Simulation summary

L10 AuAg (P4/mmm), (110) surface, 10.3 Å film by PET-OMat-S (machine-learned potential) => surface energy 0.84 J/m²
ordered WS1.5Se0.5 (Pm), two-dimensional crystal, 2 monolayers by LDA (remark: doubtful) => electron affinity 3.96 eV
ZrSiO4 (I41/amd), (110) surface, 4.7 Å film by HSE06@PBE => electron affinity 3.10 eV
InGaAsBi (Pmm2), tin-for-indium substitution, 25% Sn-doped by PBE => density of states within about 0.4 eV of the Fermi level 0.189 states/eV per atom